Simulation summary

YMnNiGe2 (space group I-4m2) by PBEsol -> unit-cell edge length a 3.986 Å, c-axis lattice parameter 10.19 Å, crystal density 7.138 g cm⁻³, average nearest-neighbor distance ⟨d_NN⟩ 2.520 Å
PdAgZnAl (space group F-43m) by r2SCAN -> unit-cell edge length a 6.189 Å, crystal density 8.591 g cm⁻³, average nearest-neighbor distance ⟨d_NN⟩ 2.680 Å
Mg2Cd3Se3Te2 (space group R3m) by r2SCAN -> unit-cell edge length a 4.418 Å, c-axis lattice parameter 53.94 Å, crystal density 4.797 g cm⁻³, average nearest-neighbor distance ⟨d_NN⟩ 2.658 Å
MgHf2Pt4Zn (space group R-3m), +2.4% uniaxial deformation along [0001] by r2SCAN -> unit-cell edge length a 4.511 Å, c-axis lattice parameter 22.79 Å, crystal density 15.21 g cm⁻³, average nearest-neighbor distance ⟨d_NN⟩ 2.761 Å, minimum first-shell coordination distance d_min of Mg 2.754 Å, first-shell Mg bond distance (max.) 2.888 Å
Ge3SeTe2 (space group Pmmn), +1% equibiaxial strain in (100) by HSE06 -> unit-cell edge length a 4.135 Å, b-axis lattice constant 12.54 Å, c-axis lattice parameter 6.073 Å, crystal density 5.822 g cm⁻³, average nearest-neighbor distance ⟨d_NN⟩ 2.710 Å, minimum first-shell coordination distance d_min of Ge 2.502 Å
Mg4La2NdAg4 (space group Immm) by PBEsol -> unit-cell edge length a 4.403 Å, b-axis lattice constant 8.034 Å, c-axis lattice parameter 14.97 Å, crystal density 5.960 g cm⁻³, average nearest-neighbor distance ⟨d_NN⟩ 2.909 Å
Cu2HgPbSe2Te2 (space group C2) by r2SCAN -> unit-cell edge length a 13.59 Å, b-axis lattice constant 6.099 Å, c-axis lattice parameter 6.098 Å, crystal density 6.963 g cm⁻³, average nearest-neighbor distance ⟨d_NN⟩ 2.535 Å, β angle of the conventional unit cell 116.5 degrees
Mo3PtB4 (space group Pmmm), +1.5% uniaxial deformation along [100] by r2SCAN -> unit-cell edge length a 3.114 Å, b-axis lattice constant 3.185 Å, c-axis lattice parameter 8.439 Å, crystal density 10.44 g cm⁻³, average nearest-neighbor distance ⟨d_NN⟩ 2.069 Å, minimum first-shell coordination distance d_min of Pt 2.344 Å
ZrMnZn3Hg (space group R3m) by PBEsol -> unit-cell edge length a 5.018 Å, c-axis lattice parameter 13.02 Å, crystal density 9.526 g cm⁻³, average nearest-neighbor distance ⟨d_NN⟩ 2.656 Å, minimum first-shell coordination distance d_min of Hg 2.592 Å, first-shell Hg bond distance (max.) 2.992 Å
C2H2N2S (space group Pnma), under 2 GPa pressure by r2SCAN+D3(BJ) -> unit-cell edge length a 9.678 Å, b-axis lattice constant 5.754 Å, c-axis lattice parameter 6.135 Å, crystal density 1.674 g cm⁻³, average nearest-neighbor distance ⟨d_NN⟩ 1.190 Å, minimum first-shell coordination distance d_min of H 1.018 Å
Zn3PrBi2 (space group P-3m1), +1.2% equibiaxial strain in (0001) by PBEsol -> unit-cell edge length a 4.975 Å, c-axis lattice parameter 6.376 Å, crystal density 9.173 g cm⁻³, average nearest-neighbor distance ⟨d_NN⟩ 2.982 Å, minimum first-shell coordination distance d_min of Zn 2.882 Å, first-shell Zn bond distance (max.) 3.434 Å
CoAu6Al (space group P4/mmm) by PBEsol (remark: not the ground state) -> unit-cell edge length a 4.071 Å, c-axis lattice parameter 7.725 Å, crystal density 16.45 g cm⁻³, average nearest-neighbor distance ⟨d_NN⟩ 2.798 Å